Simulation summary

DD-PBE0 on HSE06 geometries run on Si, point defect Co(Si), charge -1, spin 1, about Cs symmetry, nucleus: Si with 4 Si at 2.34 to 2.36 Å, 3.9 Å from the atom with the most spin finished: net spin on the atom (in its Voronoi cell) = 0.024 electrons
HSE06 run on monoclinic HfO2, point defect Hf(i), charge -1, spin 1/2, about C1 symmetry, nucleus: Hf with 7 O at 2.04 to 2.25 Å, 5.16 Å from the atom with the most spin finished: net spin on the atom (in its Voronoi cell) = 0.010 electrons, net s spin on the atom (in its PAW sphere) = 0.001 electrons, net d spin on the atom (in its PAW sphere) = 0.010 electrons
HSE06 run on 4H-SiC, point defect Va(C), 4H polytype, charge -1, spin 1/2, on the quasi-cubic site of C, about Cs symmetry, nucleus: Si with 3 C at 1.95 to 2.07 Å and 1 Si at 2.55 Å, 2.77 Å from the atom with the most spin finished: net spin on the atom (in its Voronoi cell) = 0.109 electrons, net s spin on the atom (in its PAW sphere) = -0.002 electrons, net p spin on the atom (in its PAW sphere) = 0.005 electrons, net d spin on the atom (in its PAW sphere) = 0.022 electrons
PBEsol on HSE06 geometries run on α-quartz SiO2 (space group P3221), C on O's site next to C on O's site, charge +1, spin 1/2, about C1 symmetry, nucleus: Si with 2 O at 1.57 Å and 2 C at 1.82 to 1.87 Å, 1.87 Å from the atom with the most spin (remark: this charge is never the stable one) finished: net spin on the atom (in its Voronoi cell) = 0.210 electrons
PBEsol on HSE06 geometries run on beta-Si3N4, point defect Fe(Si), charge -2, spin 2, about Cs symmetry, nucleus: Si with 4 N at 1.66 to 1.76 Å, 3.14 Å from the atom with the most spin, mean of 2 alike finished: net spin on the atom (in its Voronoi cell) = 0.016 electrons